Computed values

Ga2AlP2As (P3m1), Te substituting for As, 1 in 4
functional: DFT-r2SCAN
remark: doubtful: it includes the strain energy of another functional's geometry
substitution energy: 1.50 eV

MnSe (R-3m, #166), Se-site Te, 1 of 14 replaced
functional: DFT-PBEsol
substitution energy: 0.78 eV

half-Heusler ScPtSb, Pt-site Ni, 1 of 8 replaced
functional: DFT-PBEsol
substitution energy: 0.87 eV

YRh2Si2 (I4/mmm, #139), Rh-site Pt, 1 of 10 replaced
functional: MACE-MPA-0 (machine-learned potential)
substitution energy: 0.19 eV

Hf3Rh3Si2Ge (P3), Ga substituting for Si (next to 3 Hf and 6 Rh), 1 in 6
functional: DFT-PBEsol
substitution energy: 0.73 eV

WNb2 (P-3m1), V substituting for W, under +1% of biaxial strain in the (0001) plane ({111} on the underlying cubic axes), 1 in 9
functional: r2SCAN+rVV10
substitution energy: 0.37 eV

CuPt-ordered GaAlAs2, Ga-site Ge, 1 of 7 replaced
functional: DFT-PBE
remark: doubtful: it includes the strain energy of another functional's geometry
substitution energy: 1.33 eV

ZrSnO4 (P-3m1), Cl substituting for O (next to 3 Sn), 1 in 16
functional: r2SCAN+rVV10
remark: doubtful: it includes the strain energy of another functional's geometry
substitution energy: 2.52 eV

ScNi2 (Fd-3m, #227), Sc-site Ti, 1 of 8 replaced
functional: DFT-r2SCAN
substitution energy: 0.57 eV

In3Te4 (R-3m, #166), Te-site Se (3-fold site), 1 of 16 replaced
functional: PET-OMat-S (machine-learned potential)
remark: doubtful: it includes the strain energy of another functional's geometry
substitution energy: -0.35 eV

tetragonal WSi2, W-site Nb, (001)-oriented, in-plane biaxial strain of +2%, 1 of 9 sites doped
functional: DFT-PBEsol
substitution energy: -0.52 eV

Nb2SC MAX phase, C-site B, 1 of 8 replaced
functional: MACE-MPA-0 (machine-learned potential)
substitution energy: -0.44 eV

NbW3Se8 (Pmm2, #25), W-site Bi (site 3 of 3), 1 of 6 replaced
functional: DFT (LDA)
remark: doubtful: it includes the strain energy of another functional's geometry
substitution energy: 4.44 eV

InGaAl2N4 (P-42m), Ti substituting for Ga, 1 in 4
functional: DFT-PBEsol
substitution energy: -0.63 eV

TiTaAl6 (Cmmm, #65), Al-site Sn (site 3 of 3), +1.5% (001) epitaxial strain ({110} in tetragonal indexing), dopant fraction 1/24
functional: DFT-r2SCAN
remark: doubtful: it includes the strain energy of another functional's geometry
substitution energy: 1.09 eV

cubic LuH2, Lu-site Ti, 1 of 8 replaced
functional: optB88-vdW
remark: doubtful: it includes the strain energy of another functional's geometry
substitution energy: 1.10 eV

TaSiC2 (P3m1, #156), Ta-site In (site 1 of 2), at a (0001) biaxial strain of +1.5% (ordered structure's axes), site fraction 1/8
functional: DFT-PBEsol
remark: doubtful: it includes the strain energy of another functional's geometry
substitution energy: 2.05 eV

α-Si3N4 (P31c, #159), Si-site Ge (site 2 of 2), 1 of 12 replaced
functional: DFT-PBEsol
remark: doubtful: it includes the strain energy of another functional's geometry
substitution energy: 2.51 eV

Ge3Si5 (R3m), Sb substituting for Ge (site 3 of 3), 1 in 12
functional: DFT-PBEsol
substitution energy: 0.90 eV

LuScSi2O7 (C2, #5), O-site N (site 1 of 4), 1 of 21 replaced
functional: DFT-PBE
substitution energy: 5.25 eV

Ag9In2Sn (P2/m, #10), Ag-site Cu (site 4 of 4), 1 of 18 replaced
functional: DFT-PBE
remark: doubtful: it includes the strain energy of another functional's geometry
substitution energy: 0.35 eV

CdZnSeTe (R3m), Ga substituting for Zn, 1 in 7
functional: MACE-MPA-0 (machine-learned potential)
substitution energy: 0.59 eV

CuAu-ordered GaAlN2, N-site S, 1 of 16 replaced
functional: revPBE
remark: doubtful: it includes the strain energy of another functional's geometry
substitution energy: 2.58 eV

WAsBr, As-site P in a sheet, +2% in-plane biaxial strain, 1 in 12 substituted
functional: DFT (LDA)
remark: doubtful: it includes the strain energy of another functional's geometry
substitution energy: -0.16 eV

MgZn2S2Se (P3m1), P substituting for Se, under +1.5% of biaxial strain in the (0001) plane (on the ordered crystal's own axes), 1 in 4
functional: PW91
remark: doubtful: it includes the strain energy of another functional's geometry
substitution energy: 1.98 eV

Fe3GaO6 (R3, #146), Ga-site Cd, 1 of 4 replaced
functional: DFT-PBE
substitution energy: 2.62 eV

Mo4Se4TeS3 (Cm, #8), Se-site Sb (site 1 of 4), 1 of 8 replaced
functional: PET-OMat-S+D3(BJ) (machine-learned potential)
substitution energy: 1.56 eV

BaPbZr2O6 (Pmm2, #25), Ba-site Lu, 1 of 4 replaced
functional: DFT-PBE
substitution energy: 1.36 eV

LiAg2Ga (Fm-3m, #225), Ga-site Si, 1 of 8 replaced
functional: vdW-DF
remark: doubtful: it includes the strain energy of another functional's geometry
substitution energy: 0.60 eV

Sr2HfZrO6 (I4/m, #87), O-site N (6-fold site), 1 of 24 replaced
functional: DFT-r2SCAN
remark: doubtful: it includes the strain energy of another functional's geometry
substitution energy: 5.88 eV

InGaAl2O6 (P-3m1, #164), Al-site Ti, 1 of 8 replaced
functional: PET-OMat-S (machine-learned potential)
substitution energy: 0.48 eV

K2HgO2 (I4/mmm, #139), Hg-site Sb, 1 of 5 replaced
functional: PET-OMat-S (machine-learned potential)
substitution energy: -0.66 eV